Formula  Symmetry  System  Functional  Remark  cut-off frequency below which phonon modes account for 50% of the lattice heat conduction [THz]  Phonon mean free path ℓ at which the normalised accumulated κ is 50% [nm]
4H-SiC  P63mc  Pd on C's site, 4H polytype, hexagonal (h) C site, charge +2, no free-carrier scattering, 1e20 defects/cm³, 300 K, relaxation-time approximation  r2SCAN + T-matrix and Boltzmann transport  this method missed its lab check on dopants that give free carriers; the defect's scattering is probably a little low  5.2  230